DFT results

P4SeS5 (space group Cm) was studied in PBEsol+D3(BJ) (remark: doubtful: it includes the strain energy of another functional's geometry), where its ΔE_mix vs. C2/m P2Se3 and C2/m P2S3 equals 3.203 meV per atom. Within PBEsol+D3(BJ), P4Se5S (space group Cm) (remark: doubtful: it includes the strain energy of another functional's geometry) is found to have a ΔE_mix vs. C2/m P2Se3 and C2/m P2S3 of 7.371 meV per atom.